Computed values

Mo2N(001) slab (β phase, Mo/N termination) with MoO2(NH3)Cl adsorbed; rev-vdW-DF2 (remark: some starts fell apart, so it may be short-lived); largest Mo-O bond length inside the adsorbate: 1.86 Å
MoO2I2 adsorbed on Si-terminated hexagonal MoSi2(10-11); rev-vdW-DF2; largest Mo-O bond length inside the adsorbate: 1.97 Å